Calculated properties

MgZnSe2 (P-4m2), Sn on Zn's site, an ordered alloy
functional: hybrid DFT (HSE06)
PL band width W(300 K) for electron capture by the +2 state: 0.42 eV

Al4Sb3As (P-43m), B_i, alloy with an ordered atomic arrangement
functional: hybrid DFT (HSE06)
remark: a lower state may be missing; a charge may not be stable; this method missed its lab check on levels
emission linewidth at room temperature for hole capture by the 0 charge state: 0.37 eV

cubic La2O3 (Ia-3), N on O's site
functional: DD-RSH-CAM
remark: this method missed its lab check on levels
emission linewidth at room temperature for hole capture by the -1 charge state: 0.62 eV

magnesium zinc selenide MgZn7Se8 (F-43m), Cr_Zn, ordered alloy, Wyckoff position 4b, coordinated by 4 Se at an average distance of 2.47 Å
functional: DD-RSH-CAM
remark: this method missed its lab check on levels
PL band width W(300 K) for electron capture by the +1 state: 0.37 eV

zincblende zinc sulphide (F-43m), Sc_Zn
functional: DD-RSH-CAM
remark: this method missed its lab check on levels
emission linewidth at room temperature for hole capture by the 0 charge state: 0.34 eV

gallium aluminum arsenide Ga7AlAs8 (F-43m), Sb_Al, alloy with an ordered atomic arrangement
functional: hybrid DFT (HSE06)
emission linewidth at room temperature for hole capture by the +1 charge state: 0.26 eV

magnesium cadmium telluride Mg3CdTe4 (P-43m), Fe_Cd, alloy with an ordered atomic arrangement
functional: hybrid DFT (HSE06)
remark: this method missed its lab check on levels
PL band width W(300 K) for electron capture by the +1 state: 0.29 eV

trigonal lithium niobate, Sr_Li
functional: DD-RSH-CAM
remark: this method missed its lab check on levels
emission linewidth at room temperature for hole capture by the 0 charge state: 0.72 eV